First-principles data

β-Ga2O3 (C2/m), Mn on Ga's site, charge -1, spin 5/2, on the Ga site with 6 O at a mean 2.00 Å, about Cs symmetry, nucleus: Mn with 6 O at 2.06 to 2.25 Å, part of the defect and with the most spin by DD-PBE0 on HSE06 geometries (remark: transition-metal guests' couplings missed their lab check; the orbital term is left out, and may be large) => isotropic ⁵⁵Mn HFC a_iso -160 MHz, dipolar part T of the ⁵⁵Mn hyperfine interaction (A∥ = a_iso + 2T) -1.06 MHz
wurtzite GaN (P63mc), gallium vacancy adjacent to a manganese atom occupying a gallium lattice site, charge -3, spin 2, about Cs symmetry, nucleus: Mn with 4 N at 1.83 to 2.07 Å, part of the defect and with the most spin by PBEsol on HSE06 geometries (remark: transition-metal guests' couplings missed their lab check; may be spin-contaminated; the orbital term is left out, and may be large) => isotropic ⁵⁵Mn HFC a_iso -78.1 MHz, dipolar part T of the ⁵⁵Mn hyperfine interaction (A∥ = a_iso + 2T) -21.6 MHz
2H-AlN, manganese atom occupying an aluminum lattice site, charge -1, spin 5/2, about C3v symmetry, nucleus: Mn with 4 N at 2.06 to 2.08 Å, part of the defect and with the most spin by r²SCAN on HSE06 geometries (remark: transition-metal guests' couplings missed their lab check; the orbital term is left out, and may be large) => isotropic ⁵⁵Mn HFC a_iso -74.1 MHz, dipolar part T of the ⁵⁵Mn hyperfine interaction (A∥ = a_iso + 2T) 0.17 MHz